Compound  Symmetry  System  Functional  Result
Mo<sub>3</sub>SnTe<sub>8</sub>  Pmm2, orthorhombic  -  rev-vdW-DF2  distance from molybdenum to the furthest atom in its first coordination sphere 2.841 Å
RuWO<sub>5</sub>  Amm2, orthorhombic  -  PBEsol  electronic density of states near the Fermi level (within about 0.2 eV) 0.245 states/eV per atom
NiIn<sub>2</sub>SnO<sub>6</sub>  P-6m2, hexagonal  biaxially strained by +1.2% in the (0001) plane  PBEsol  electronic density of states near the Fermi level (within about 0.2 eV) 0.143 states/eV per atom; strain energy 2.738 meV per atom; average of the two in-plane principal stresses (tension taken as positive) 3.066 GPa
cubic KCdF<sub>3</sub>  -  -  HSE06  theoretical E<sub>g</sub> (direct) 7.073 eV
Mg<sub>14</sub>AgSb  P-6m2, hexagonal  -2% strain applied along the [0001] axis  r2SCAN  lattice parameter a 6.297 Å; c-axis lattice parameter 10.02 Å; density 2.751 g/cm^3; avg. NN distance r<sub>NN</sub> 3.058 Å; minimum distance from Ag to its nearest neighbors 3.032 Å; distance from silver to the furthest atom in its first coordination sphere 3.148 Å
TaNb<sub>2</sub>P<sub>3</sub>  I4/mmm, tetragonal  P = 4 GPa  AM05  electronic density of states near the Fermi level (within about 0.2 eV) 0.724 states/eV per atom
ordered Cd<sub>0.25</sub>Zn<sub>0.75</sub>Se<sub>0.25</sub>Te<sub>0.75</sub>  Pmm2, orthorhombic  -  r2SCAN  theoretical E<sub>g</sub> 1.5 eV
ordered Cd<sub>0.5</sub>Zn<sub>0.5</sub>Se  P3m1, trigonal  P = 6 GPa  MACE-MPA-0 (machine-learned potential)  cell volume per atom 24 Å³/atom